Simulation summary

α-cristobalite SiO2(101) with a single-silanol surface concentration of 4.9 × 10¹⁴ cm⁻², reaction O-SiH2(NEt2)* + NH2 → O-SiH2(NEtCHMe)* + NH3 (hydrogen abstraction by a radical; following O-H* + SiH2(NEt2)2 → O-SiH2(NEt2)* + HNEt2; the grafted Si is bonded to one O of the surface), 1.63 nm² supercell by RPBE//r2SCAN+rVV10 (remark: not checked against measurements; depends by tenths of an eV on whether the radical is hydrogen-bonded; depends on whether the radical takes a hydrogen bond) → activation barrier (from the adsorbed state) 0.09 eV, transition-state energy (relative to the separated reactants) 0.09 eV, reverse barrier (from the adsorbed products) 0.80 eV, overall barrier (largest rise from any state to a later one, desorption included) 0.09 eV
Si(100)-(2×1):F with one F on each dimer atom, etch step (*Si)SiF3 + HF(g) → *SiH + SiF4(g) (HF breaking the last Si-Si back bond; once the site has reacted with 2 F2; Ge in place of one of the site's Si neighbours), 1.18 nm² surface cell by RPBE//r2SCAN+rVV10 (remark: r2SCAN+rVV10 missed its lab check on barriers) → activation barrier (from the adsorbed state) 1.34 eV, transition-state energy (relative to the separated reactants) 1.55 eV, reverse barrier (from the adsorbed products) 3.31 eV, overall barrier (largest rise from any state to a later one, desorption included) 1.55 eV
β-Si3N4(0001) surface terminated with 6.0 OH nm⁻² and 6.0 NH nm⁻², reaction C4H12NSi* + H2O → C4H13NOSi + H* at a full inhibitor layer of bis(dimethylamino)dimethylsilane (bound by SiMe2(NMe2)2 + H* → SiC4H12N* + C2H7N; 2.0 per nm²), 1.50 nm² supercell by ωB97M-V//r2SCAN+rVV10 (remark: r2SCAN+rVV10 missed its lab check on layers' densities and losses; the slab has a lower form) → activation barrier (from the adsorbed state) 1.52 eV, transition-state energy (relative to the separated reactants) 1.22 eV, reaction energy (from the separated reactants to the adsorbed products) -0.21 eV, reaction energy (from the separated reactants to the separated products) 0.81 eV, desorption energy of the gaseous product 1.03 eV
clean Si(001) 2×1, reaction Si2H6(g) → Si2H5* + H* (dissociative adsorption) at the two atoms of one dimer (bare Ge and bare Ge), 2.36 nm² surface cell by RPBE//r2SCAN+rVV10 (remark: r2SCAN+rVV10 missed its lab check on barriers) → activation barrier (from the adsorbed state) 0.50 eV, transition-state energy (relative to the separated reactants) 0.65 eV, reverse barrier 1.53 eV, overall barrier (largest rise from any state to a later one) 0.65 eV
amorphous Al2O3 surface bearing 7.2 OH groups per nm², reaction O-H* + Mo(NtBu)2(NMe2)2 → O-Mo(NtBu)2(NMe2)* + HNMe2 (Mo(NtBu)2(NMe2)2 = bis(tert-butylimido)bis(dimethylamido)molybdenum) at a full inhibitor layer of (dimethylamino)trimethylsilane (bound by SiMe3(NMe2) + H* → SiC3H9* + C2H7N; 2.7 per nm²), less one molecule per cell,, 1.11 nm² supercell by HSE06-D3(BJ)//r2SCAN+rVV10 (remark: not checked against measurements; crowded by its periodic images; from a constrained structure, not a true saddle; one patch of a glass that a learned potential made; the slab has a lower form; the true top may be higher) → activation barrier (from the adsorbed state) 0.92 eV